## vacancy-ordered double perovskite Cs2TeCl6 (space group Fm-3m), (111) surface, 6.0-Å-thick slab
r2SCAN results
electron affinity: 3.14 eV

## CdPb3SSe3, two-dimensional structure
HISS results
remark: doubtful
electron affinity: 3.20 eV

## rhombohedral IrLiF6 (space group R-3), (10-10) surface, 4.5-Å-thick slab
HISS results
remark: doubtful: this k-mesh is coarse for a metal
electron affinity: 7.52 eV

## tetragonal Ga2AsSb (space group I-42d), (110) surface, 6.3-Å-thick slab
r2SCAN results
electron affinity: 4.69 eV

## Hf3Zr2Se10, neutral Hf-on-Zr antisite in a sheet, 30-atom cell
r2SCAN results
electron affinity: 5.04 eV

## ZnPSeS2, two-dimensional structure
SCAN results
electron affinity: 3.75 eV

## HfPt2S6 (space group R-3), sheet, 3 layers
rVV10 results
electron affinity: 4.97 eV

## monoclinic Y3CeS6 (space group P21/m), (010) surface, 3.9-Å-thick slab
r2SCAN results
electron affinity: 3.62 eV

## Mo4S5Se2Te, two-dimensional structure
r2SCAN results
remark: doubtful
electron affinity: 3.92 eV

## monoclinic Sn3Sr2O8 (space group C2/m), (110) surface, 5.6-Å-thick slab
PBEsol results
electron affinity: 3.39 eV

## monoclinic BiSb5SeTe8 (space group Cm), two-dimensional structure, 2-layer
PBEsol+D3(BJ) results
remark: doubtful
electron affinity: 4.39 eV

## tetragonal Na3SbS4 (space group P-421c), (100) surface, 10.6 Å film
TM results
electron affinity: 3.81 eV